Calculated properties

At the rev-vdW-DF2 on r2SCAN+rVV10 geometries level, the reaction Si-C + NH3 → Si-NH2 + H-C of one molecule with one Si-C bond in a-SiCN:H with 39 at.% H (modeled as Si36N22C28H54) (bond with min. E_TS among those tested) (remark: barely checked against measurements; the glass is a bond-switching model; probably about 0.2 eV too low, to judge by coupled cluster on molecules) shows an activation barrier (from the molecule's lowest state beside the bond) of 1.00 eV.
According to HSE06-D3(BJ)//r2SCAN+rVV10, tricarbonyl(trimethylenemethane)ruthenium adsorbed on a full inhibitor layer of butyltrihydroxysilane (bound by Si(nBu)(OH)3 → SiC4H11O3* + H*; 2.8 per nm²), less one molecule per cell, on methylated a-SiO2 representing SiOCH, with surface densities of 2.8 nm⁻² for Si-CH3 and 1.4 nm⁻² for OH (supercell area of 1.45 nm²) (remark: not checked against measurements; one patch of a glass that a learned potential made; the slab may have a lower form) has a molecular adsorption energy (negative if bound) of -0.81 eV.
At the PBEsol + Landauer transport level, the Σ33 (441)[1-10] symmetric tilt grain boundary in fcc Cu (remark: the same calculation in r2SCAN missed its lab check; a lower structure may exist; may depend on the cell's size) shows a specific resistance of 0.214 fΩ m², a mean electron reflection probability of 19.9 % and a Landauer conductance per area of 0.9326 ×10¹⁵ S/m².
At the rev-vdW-DF2//r2SCAN+rVV10 level, the reaction Hf(NMe2)4 → C8H23HfN4* + H* (by C-H scission; Hf(NMe2)4 = tetrakis(dimethylamido)hafnium) at a full inhibitor layer of butanethiol (bound by BuSH → C4H9S* + ½ H2; 5.7 per nm²), less one molecule per cell, on clean (0001) facet of Ru (supercell area of 1.57 nm²) (remark: not checked against measurements; an unconfirmed saddle) shows a transition-state energy (relative to the separated reactants) of 1.85 eV, an activation barrier (from the adsorbed state) of 2.45 eV and a shift of the transition-state energy by the inhibitor (inhibited less uninhibited surface, each at its best site) of 4.68 eV.
At the optB88-vdW//r2SCAN+rVV10 level, the reaction [C2H5O]* + HfCl4 → Cl* + [C2H5O]HfCl3 at a full inhibitor layer of ethanol (bound by EtOH → C2H5O* + ½ H2; 5.9 per nm²) on clean (110) facet of Mo (supercell area of 1.54 nm²) (remark: not checked against measurements; the top may be a constrained point on the way into the layer) shows a transition-state energy (relative to the separated reactants) of 0.44 eV.
At the r2SCAN ΔSCF level, an O atom (neighbours In at 2.18 Å (which has 5 O), In at 2.22 Å (5 O), In at 2.26 Å (6 O), In at 2.27 Å (5 O)) in amorphous phase of InGaZnO4 (270 K/ps quench) (melt-quench model no. 8, without defects) (remark: not checked against measurements; a learned potential made the glass) shows a core-level O 1s binding-energy shift (relative to its element's mean in the defect-free film) of -0.29 eV.
According to HSE06 ΔSCF on r2SCAN+rVV10 geometries, the fluorinated (111) face of bixbyite-structured Y2O3 carrying 3.1 bridging fluorine atoms per square nanometer (remark: its lab check passed, but had no case like this; its calibration, in a metal, may not carry over) has a core-level Y 3d5/2 binding energy (interior line, about 4 Å deep, from the vacuum level, calibrated to one measured line) of 161.03 eV.
At the RPBE//r2SCAN+rVV10 level, the reaction AsH2* → AsH* + H* (decomposition of an adsorbed fragment; the group's H moves to a surface Si atom that is two bonds from its site, and its As atom bonds to a surface Si atom that is two bonds from its site) at the two atoms of one dimer (Si-AsH2 and Si-H) on otherwise unpassivated Si(001)-(2×1) (surface supercell of 2.36 nm²) (remark: r2SCAN+rVV10 missed its lab check on barriers; a bare dimer is flat rather than buckled in some state; a spin crossing wasn't calculated; its electronic state is in doubt) shows a reverse barrier of 1.34 eV.
According to harmonic transition-state theory on optB88-vdW//rev-vdW-DF2, the H-transfer step from adsorbed CH3C(CH)(CH3)NH2 to the Ni(111) surface, CH3C(CH)(CH3)NH2* → CH3C(C)(CH3)NH2* + H* (remark: the same calculation in rev-vdW-DF2 missed its lab check on barriers) has a log10 of the forward rate constant in s⁻¹ (200 °C) of 9.8, a log10 of the forward rate constant in s⁻¹ (300 °C) of 10.4, a log10 of the forward rate constant in s⁻¹ (400 °C) of 10.8 and a log10 of the backward rate constant in s⁻¹ (300 °C, per site at unit coverages) of 7.7.
At the HISS level, a self-trapped hole center in a-Ga2O3 (peroxide configuration, q = +2) (on atoms within a few Å of an O site at the top of the valence band, originally bonded to Ga at 1.78 Å, Ga at 1.78 Å) (remark: a learned potential made the glass; not checked against measurements, and a related check on crystals missed; one site in one model) shows a transition level below conduction band (+2/0) of 3.10 eV and a transition level above valence band (+2/0) of 1.62 eV.
At the ωB97M-V//r2SCAN+rVV10 level, SOCl2 on F-terminated monoclinic HfO2(-111), 18.3 F per nm² (molecular adsorption, coverage 0.76 nm⁻²) (remark: not checked against measurements; the surface is metastable, as it has a lower form; a bond of the surface opens) shows an adsorption energy (negative if bound) of -0.88 eV.
At the PBE0-D3(BJ)//ωB97X-D3(BJ) level, the gas-phase dissociation ZrCl(OMe) → Zr(OMe) + Cl (remark: not checked against measurements; a ground state's spin is unsure) shows a bond dissociation energy at 0 K of 5.32 eV.
According to rev-vdW-DF2, the band of the antisymmetric Mo-F stretch of F bonded to Mo (mixed with the skeletal bend at Al bonded to six O; one mode per cell) at the reacting site after the step O-H* + O-MoF5* → (O)2MoF4* + HF (earlier: MoF6 binds at O-H and loses F as HF) on hydroxylated (0001) surface of α-Al2O3 at a bridging OH coverage of 15.3 nm⁻² (simulation cell of 1.4 nm²) (remark: such values missed their lab check in r2SCAN+rVV10; the product may have lower forms; less sure, as it couples to atoms that were held) has a harmonic wavenumber of 438 cm-1.
At the r2SCAN+rVV10 level, TaCl5 adsorbed on a full inhibitor layer of butanethiol (bound by BuSH → C4H9* + S* + ½ H2; 2.7 per nm²), less one molecule per cell, on clean (110) facet of W (supercell area of 1.48 nm²) (remark: not checked against measurements) shows a molecular adsorption energy (negative if bound) of -3.41 eV.
According to RPBE, a regular Si-O bond near the interface of SiO2 on the polar faces of GaN (1.3 Å into the amorphous SiO2 from interface 1, the Ga face, (0001), of GaN against SiO2, total charge 0, reaction: Si-O + H2O → Si-OH + H-O) (remark: one path at one site in one model; an end point may not be fully relaxed; more than one step, with one saddle converged; the products have a lower arrangement; not checked against measurements) has a reverse barrier of 1.97 eV.
At the HSE06 hybrid DFT level, an O vacancy near the interface of HfO2/SiO2 on the (001) surface of Si (interface 4 between the lower (001) face of Si and amorphous SiO2, 0.9 Å into the SiO2, 2 Si nearest neighbours) (remark: one site in one model; one charge is only metastable; not converged with the cell's size; this method missed its lab check; includes rebonding) shows a mass-weighted displacement ΔQ between the charge states (+2/0) of 15.7 amu^½ Å.
At the LAK level, SrIr2B2 [Fddd] (r2SCAN structure, axes a < b < c) shows a ballistic conductance per area (across the (001) plane) of 0.114 ×10¹⁵ S/m², a ballistic conductance per area (across the (100) plane) of 0.160 ×10¹⁵ S/m², a ballistic conductance per area (across the (010) plane) of 0.218 ×10¹⁵ S/m², a ballistic conductance per area (across the (110) plane) of 0.180 ×10¹⁵ S/m², a ballistic conductance per area (across the (101) plane) of 0.165 ×10¹⁵ S/m² and a ballistic conductance per area (across the (011) plane) of 0.189 ×10¹⁵ S/m².
At the r2SCAN meta-GGA level, P occupying W sites at the (211) twin boundary of C11b WSi2 (energetically preferred site, 0.85 nm² of boundary area per solute atom) shows a shortest P-Si distance from the solute of 2.22 Å, a shortest P-W distance from the solute of 2.54 Å, a Bader charge of the P solute of -1.22 e and a Voronoi volume of the P solute of 15.1 Å³.
At the r2SCAN-D4//ωB97X-D3(BJ) level, the gas-phase dissociation Rh(NH2)(chd) → Rh(NH2) + chd (chd: 1,3-cyclohexadiene) (remark: not checked against measurements) shows a bond dissociation energy at 0 K of 3.27 eV.
At the GGA-PBEsol level, off-center B_Ir in Ir [Fm-3m] (remark: not checked against measurements) shows a formation energy relative to that of B's most stable site of 0.64 eV.
At the transition-state theory on ωB97M-V//r2SCAN+rVV10 level, the reaction Ru(tmm)(CO)3 → Ru(tmm)(CO)2* + CO (Ru(tmm)(CO)3 = tricarbonyl(trimethylenemethane)ruthenium) at a full inhibitor layer of 2,2,6,6-tetramethyl-3,5-heptanedione (enol) (bound by Hthd + NH2* → C11H19O2* + NH3; 1.7 per nm²), less one molecule per cell, on amorphous Si3N4 film surface with NH2 and NH site densities of 4.3 and 4.3 nm⁻², respectively (1.16 nm² periodic slab, gas held at 10 Pa) (remark: not checked against measurements; its edge-sharing tetrahedra may be unusually reactive; one patch of a glass that a learned potential made; the reference layer relaxed to a lower form; the slab has a lower form; with estimated vibrations) shows a Arrhenius activation energy of the reaction from the adsorbed state (250 °C) of 1.69 eV, a log10 of the rate constant of the reaction from the adsorbed state in s⁻¹ (250 °C) of -2.8, a log10 of the reverse rate constant in s⁻¹ (250 °C) of 5.8, a Arrhenius activation energy of desorption of the gaseous product (250 °C) of 0.19 eV, a log10 of the rate constant of desorption of the gaseous product in s⁻¹ (250 °C) of 12.4 and a log10 of the reaction probability per collision (250 °C) of -12.9.
According to r2SCAN meta-GGA, N on O's site in amorphous In-Ga oxide (In:Ga = 1:2) (mean over sites) (remark: a learned potential made the glass; not checked against measurements, and a related check on crystals missed; the RPA puts such levels lower in energy) has a transition level below conduction band (+1/-1) of 0.87 eV.
At the RPBE//r2SCAN+rVV10 level, the ligand transfer F* + BCl3 → Cl* + BFCl2, which hands Cl to a top Al atom (originally bonded to 6 F; already with 2 Cl in place of as many F) on alpha-AlF3 (01-12), 6-fold coordinated site (cell area 1.92 nm²) (remark: not checked against measurements) shows an adsorption energy before reaction (negative if bound) of 0.17 eV and a reaction energy (from the separated reactants to the adsorbed products, before desorption) of 2.03 eV.
According to B2GP-PLYP-D3(BJ)//ωB97X-D3(BJ), the gas-phase dissociative ionization e⁻ + Ir(acac)(C4H6) → Ir(C4H6)⁺ + acac + 2 e⁻ (acac: acetylacetonato, ligand: butadiene) (remark: not checked against measurements) has a thermochemical threshold energy at 0 K of 11.59 eV.
At the r2SCAN ΔSCF level, the O atom (of those within 4 Å) whose 1s level changes most at an O vacancy holding one H (charge +1) in amorphous indium-zinc oxide (1:3 In:Zn) (remark: not checked against measurements; a learned potential made the glass; some sites aren't minima in HSE06; some sites include a lasting rearrangement of the glass) shows a scatter (1σ) of the core-level O 1s binding-energy shift (over 12 sites) of 0.35 eV.
According to r2SCAN on r2SCAN+rVV10 geometries, a surface Si atom (bonded to 4 Ni and Si, and to O of the adsorbate; 0.1 Å above the adsorbate-free surface's top heavy atom; one of 2 alike) beside intact adsorbed O3 on pristine NiSi(010) in the Pnma setting with b as the smallest lattice parameter (at a coverage of 0.89/nm²) (remark: the thin slab distorts; the surface is metastable, as it has a lower form; at best metastable, as a reacted form is lower) has a Bader charge of Si (ground state) of 1.02 e and a Bader charge of Si (with the core hole, counting its charge) of 0.37 e.
At the HSE06 ΔSCF on r2SCAN geometries level, an O atom (neighbours Ga at 1.93 Å (which has 5 O), In at 2.12 Å (6 O), In at 2.27 Å (6 O), In at 2.58 Å (6 O); 2.44 Å from the defect) at interstitial H (charge -1; as H on metal; nearest metals In at 1.9 Å, In at 2.2 Å, In at 2.5 Å, In at 2.6 Å and Zn at 3.2 Å) in amorphous In-Ga-Zn-O (In:Ga:Zn = 4:1:1) (remark: not checked against measurements; a learned potential made the glass; usually not the lowest form at this charge; includes a lasting rearrangement of the glass; without the cell's charged background, about 0.2 eV higher per unit of positive charge) shows a core-level O 1s binding-energy shift (relative to its element's mean in the defect-free film) of -0.54 eV.
At the r2SCAN+rVV10//rev-vdW-DF2 level, AlH2(CH3) on the mixed aluminum/iridium-terminated IrAl (110) surface (remark: the same calculation in rev-vdW-DF2 missed its lab check on binding energies; a bond is so stretched that an adsorbate may be little more than its pieces) shows a harmonic free energy of adsorption at 10 Pa (200 °C) of -3.13 eV, a harmonic free energy of adsorption at 10 Pa (300 °C) of -2.89 eV and a harmonic free energy of adsorption at 10 Pa (400 °C) of -2.64 eV.
According to r2SCAN meta-GGA, fcc Rh(111) leads across roughly 5 Å of liquid-quenched TiN (lowest-energy of 3 small samples, listed bottom to top, close-packed rows parallel, both leads aligned) (remark: this method missed its lab check; a learned potential made the glass; the film has reacted with the leads) has a rigid work of separation (at the weakest rigid cut) of 3.39 J/m², a relaxed work of separation (at the weakest rigid cut) of 2.52 J/m², a rigid work of separation (between the lower Rh and the TiN) of 4.56 J/m² and a rigid work of separation (between the TiN and the upper Rh) of 3.39 J/m².
At the PBE0-D3(BJ)//ωB97X-D3(BJ) level, the gas-phase dissociative ionization e⁻ + SiMe(OH)3 → Si(OH)3 + CH3⁺ + 2 e⁻ (remark: not checked against measurements) shows a thermochemical threshold energy at 0 K of 13.98 eV.
According to scalar-relativistic LDA, the Fe + Tc system (two neutral atoms in free space) (lowest state found, head-on (180° c.m. scattering), c.m. energies) (remark: not checked against measurements) has a distance of closest approach (at 1 eV) of 1.470 Å, a distance of closest approach (at 3 eV) of 1.428 Å, a distance of closest approach (at 10 eV) of 1.332 Å, a distance of closest approach (at 30 eV) of 1.191 Å, a distance of closest approach (at 100 eV) of 0.990 Å and a distance of closest approach (at 300 eV) of 0.794 Å.
According to GGA-PBEsol, Pt [Fm-3m] (remark: not checked against measurements) has a bulk ballistic conductance per area at 300 K (along [111]) of 2.11 ×10¹⁵ S/m².